DFT results

Within SevenNet-0 (machine-learned potential), neutral O at an interstitial site (Oᵢ) in C11b Hf₂Cu (27-atom supercell, Cu-rich conditions) is found to have a defect formation enthalpy ΔH_f of -2.6 eV. The (001) surface of CaMgO4 (P21/c) (7.8 Å film) was studied in DFT (PBEsol), where its surface energy per unit area equals 0.7 J m-2. Hf-site Nb (NbHf) (site 1 of 2) in Hf₃C₂N (C2/m, No. 12) (1/15 substitution) was studied in DFT (PBEsol), where its ΔE_sub equals 1.1 eV. InGa₂Al₃N₆ (P3m1, No. 156) was studied in PBE+D3(BJ), where its theoretical widest DOS gap near the Fermi level E_F equals 1.273 eV and its theoretical HOMO-LUMO gap equals 1.273 eV. Within r2SCAN+SOC, a (112̄0) slab of TaNbN (P3m1, No. 156) (4.6 Å thick film) (remark: doubtful: it includes the strain energy of another functional's geometry) is found to have a surface energy per unit area of 2.8 J m-2. Within r2SCAN meta-GGA, a neutral Al antisite on the Zn site (AlZn) in gahnite (ZnAl₂O₄) (supercell of 28 atoms) is found to have a mean outward relaxation of the nearest neighbours around the defect of -0.132 Å and a largest atomic shift in the host crystal of 0.137 Å. A neutral Al vacancy (site 1 of 3) in InAl5N6 (R3) (24-atom cell, from the pure elements) was studied in DFT-LDA (remark: doubtful: it includes the strain energy of another functional's geometry), where its defect formation enthalpy ΔH_f equals 9.4 eV. A sheet of HfZr3S2Se4Te2 was studied in r2SCAN meta-GGA, where its electron affinity χ equals 5.0 eV. Within DFT (PBE), NaLi₂Bi₃S₆ (C2/m, No. 12) is found to have a bulk elastic modulus of 41 GPa. Within r2SCAN meta-GGA, a film, in (111) orientation, of SrF₂ (film thickness ~10 Å) is found to have an electron affinity χ of 0.9 eV. Cd₄Ca₄As₃PCl₄ (P6̄m2, No. 187) was studied in PBE+D4, where its heat of formation equals -1.1 eV/atom. Within DFT (PBEsol), a (112̄0) slab of NbGaC₂ (P3̄m1, No. 164) (7.0 Å thick film) is found to have a mean distance to the closest neighbouring atom of 2.004 Å, a z_max − z_min of the slab's atomic positions of 5.380 Å and a minimum nearest-neighbour distance of 1.963 Å. black As was studied in PBE+D3(BJ), where its average DOS within approximately ±0.2 eV of the Fermi level equals 0.088 states/eV per atom. A 2D sheet of GeCrTe₃ (R3̄, No. 148) (1L) was studied in rev-vdW-DF2, where its maximum atom-resolved spin moment equals 3.012 μB. Within DFT (PBE), a (111) slab of Pd₃Li (Pm3̄m, No. 221) (6.7 Å thick film) is found to have an average DOS within approximately ±0.2 eV of the Fermi level of 1.144 states/eV per atom. Within PET-OMat-S (machine-learned potential), Ga substituting for Si in Ni3Si (Pm-3m) (1 in 8) is found to have a ΔE_sub of 0.6 eV. Ni₇Si₄ (P6̄m2, No. 187) was studied in revPBE (remark: doubtful: it includes the strain energy of another functional's geometry), where its heat of formation equals -0.4 eV/atom. A 2D sheet of Sn₃S₄Se₂ (C2/m, No. 12) (2-layer slab) was studied in PBE0@PBE, where its electron affinity χ equals 4.7 eV. Within DFT (PBEsol), WSiO4 (I41md) is found to have a mean atomic volume of 9 Å3/atom. Within DFT (PBE), the neutral In vacancy (VIn) (site 2 of 2) in Sc₄In₂AlN₇ (R3m, No. 160) (supercell of 42 atoms) is found to have a mean outward relaxation of the nearest neighbours around the defect of 0.125 Å and a largest atomic shift in the host crystal of 0.175 Å. Within r2SCAN meta-GGA, a (010) slab of Ru₃NiPt₂Al₆ (Cmmm, No. 65) (12.8 Å thick film) (remark: doubtful) is found to have an average DOS within approximately ±0.2 eV of the Fermi level of 0.326 states/eV per atom. Within revTPSS, Ba2PrSbO6 (Fm-3m) is found to have a net spin moment of 0.2 μ_B/atom. A (010) slab of TaNbAsP (Imm2, No. 44) (5.1 Å thick film) was studied in DFT (PBE), where its surface energy per unit area equals 2.5 J m-2. A (112̄0) slab of ordered In₀.₆Al₀.₄P (R3m, No. 160) (6.1 Å thick film) was studied in DFT (PBEsol), where its ionization potential (IP) equals 5.4 eV. A (112̄0) slab of SiC (P3m1, No. 156) (4.6 Å thick film) was studied in optB88-vdW, where its vacuum work function equals 5.1 eV. In experiments on SiC (phase not stated), the work function is 4.4 eV. Within DFT (PBE), Ti-site Ta (TaTi) in C54 TiSi₂ (Fddd, No. 70) (-3% biaxial strain in the (010) plane, 1/12 doping) is found to have a cell parameter a of 4.663 Å, a b-axis length of 8.302 Å, a lattice parameter c of 8.327 Å, an average bond length at the dopant site (10 nearest neighbors) of 2.662 Å and a relative change in volume per atom of 0.173 %. Within MACE-MPA-0 (machine-learned potential), a (010) slab of La₂GaAl₂As (Imm2, No. 44) (8.7 Å thick film) is found to have a surface energy per unit area of 0.8 J m-2. Within HSE06 hybrid DFT, CoNiO₄ (P2/m, No. 10) is found to have a maximum atom-resolved spin moment of 1.048 μB. Within r2SCAN meta-GGA, Ge₂Si (Imma, No. 74) is found to have a theoretical E_g of 0.6 eV. Within DFT (PBEsol), AlHfZrNbO₈ (I4̄, No. 82) is found to have a m_e* of 1.33 m₀. The (101) surface of β-Sn (I41/amd) (11.3 Å film) was studied in PW91, where its average DOS within approximately ±0.2 eV of the Fermi level equals 0.471 states/eV per atom. Within DFT (PBEsol), Cu₃NiZn₄ (I4/mmm, No. 139) is found to have a D_calc of 8.732 g/cm3, a mean distance to the closest neighbouring atom of 2.547 Å, a cell parameter a of 5.314 Å, a lattice parameter c of 6.881 Å, an average nearest-neighbor distance around Cu (CN = 12) of 2.584 Å and an average nearest-neighbor distance around Ni (CN = 12) of 2.584 Å.